La2CuIn8 (P4/mmm) / r²SCAN / reflectance at a wavelength of 450 nm 65 % / reflectance at a wavelength of 550 nm 74 % / reflectance at a wavelength of 633 nm 73 % / reflectance at a wavelength of 650 nm 73 %
Pt2TiAl (I4/mmm) / r²SCAN / reflectance at a wavelength of 450 nm 48 % / reflectance at a wavelength of 550 nm 46 % / reflectance at a wavelength of 633 nm 49 % / reflectance at a wavelength of 650 nm 50 %